- TMS-functionalized α-cristobalite SiO2(101) with 2.4 O-TMS and 2.4 OH per nm², Cl atom (bonded to Mo; one of 3 alike) of intact adsorbed MoCl5, coverage 0.61 per nm²: r2SCAN+rVV10 (remark: one of several forms of this termination) Cl–Mo bond length 2.27 Å, height z (z = 0 at the top heavy atom of the adsorbate-free surface) -0.8 Å